{"compound": "bare monoclinic HfO2(-111)", "system": "ordered monolayer of the amine C10H6F17N (R-NH2 → RNH2*, R = 1H,1H,2H,2H-perfluorodecyl), 3.44 molecules per nm², 3 per cell", "method": "rev-vdW-DF2", "remark": "this kind of calculation missed its lab check", "monolayer height, measured from the uncoated surface's highest atom to the molecules' highest atom with H omitted [Å]": 12.9}
{"compound": "bare Cu(111) substrate", "system": "ordered monolayer of the carboxylic acid C19H38O2 (R-COOH → RCOO* + ½ H2, R = octadecyl), grafting density 3.64 molecules/nm², 1 per simulation cell", "method": "rev-vdW-DF2", "remark": "this kind of calculation missed its lab check", "monolayer height, measured from the uncoated surface's highest atom to the molecules' highest atom with H omitted [Å]": 16.9}
{"compound": "adsorbate-free α-Al2O3(0001)", "system": "ordered monolayer of the sulfonic acid C4H10O3S (R-SO3H → RSO3* + H*, R = butyl, H* on a surface anion), grafting density 2.56 molecules/nm², 1 per simulation cell", "method": "rev-vdW-DF2", "remark": "this kind of calculation missed its lab check", "monolayer height, measured from the uncoated surface's highest atom to the molecules' highest atom with H omitted [Å]": 4.3}
{"compound": "bare Cu2O(111) surface", "system": "ordered monolayer of the carboxylic acid C19H38O2 (R-COOH → RCOO* + H*, R = octadecyl, H* on a surface anion), grafting density 4.84 molecules/nm², 3 per simulation cell", "method": "rev-vdW-DF2", "remark": "this kind of calculation missed its lab check; a non-stoichiometric surface may be more stable; not every molecule is bonded to the surface; protons moved, so the layer isn't quite the equation's product; includes a rearrangement of the surface", "monolayer height, measured from the uncoated surface's highest atom to the molecules' highest atom with H omitted [Å]": 21.0}
{"compound": "bare W(110) substrate", "system": "ordered monolayer of the alcohol C8H18O (R-OH → RO* + ½ H2, R = octyl), grafting density 4.04 molecules/nm², 2 per simulation cell", "method": "rev-vdW-DF2", "remark": "this kind of calculation missed its lab check", "monolayer height, measured from the uncoated surface's highest atom to the molecules' highest atom with H omitted [Å]": 9.1}
{"compound": "bare TiN(100) surface", "system": "ordered monolayer of the phosphonic acid C10H6F17O3P (R-PO(OH)2 → RPO3H* + ½ H2, R = 1H,1H,2H,2H-perfluorodecyl), grafting density 3.2 molecules/nm², 2 per simulation cell", "method": "rev-vdW-DF2", "remark": "this kind of calculation missed its lab check", "monolayer height, measured from the uncoated surface's highest atom to the molecules' highest atom with H omitted [Å]": 14.3}